Calculated properties

HSE06 ΔSCF on r2SCAN+rVV10 geometries run on clean Si0.5Ge0.5(100)-p(2×2) with buckled dimers, Si atom (bonded to 2 N and 2 C) of intact adsorbed SiMe2(NMe2)2, surface coverage 0.82 nm⁻² (remark: its lab check passed, but had no case like this; one random arrangement of the alloy; at best metastable, as a reacted form is lower) finished: binding energy Eb of the silicon 2p3/2 level with respect to the vacuum level of the surface without adsorbates (calibrated to one measured line) = 106.80 eV, Si 2p3/2 relative binding energy (substrate line set to zero) = 2.57 eV
HSE06 ΔSCF on r2SCAN+rVV10 geometries run on NH2- and NH-covered beta-phase Si3N4(10-10) (4.5 and 4.5 per nm², respectively), surface Si atom (bonded to 3 N, and to O of the adsorbate; 1.8 Å below the adsorbate-free surface's top heavy atom) beside the adsorbed product of the step NH2* + HCOOH → O2CH* + NH3, surface coverage 0.76 nm⁻² (remark: its lab check passed, but had no case like this; the product may have lower forms) finished: binding energy Eb of the silicon 2p3/2 level with respect to the vacuum level of the surface without adsorbates (calibrated to one measured line) = 106.31 eV, Si 2p3/2 relative binding energy (substrate line set to zero) = 0.72 eV
HSE06 ΔSCF on r2SCAN+rVV10 geometries run on bare Si(100) p(2×2) surface with tilted dimers, surface Si atom (bonded to 3 Si, and to N of the adsorbate; 0.3 Å below the adsorbate-free surface's top heavy atom; one of 2 alike) beside intact adsorbed SiH2(NEt2)2, surface coverage 0.42 nm⁻² (remark: its lab check passed, but had no case like this; partly dissociated, with a bond stretched by over 18%; at best metastable, as a reacted form is lower) finished: binding energy Eb of the silicon 2p3/2 level with respect to the vacuum level of the surface without adsorbates (calibrated to one measured line) = 104.75 eV, Si 2p3/2 relative binding energy (substrate line set to zero) = 0.46 eV